Calculated properties

crystal  functional  shortest distance across the interface [Å]
W₅Si₃(110) [I4/mcm] on C(110) [Fd3̄m]  r2SCAN+rVV10  1.84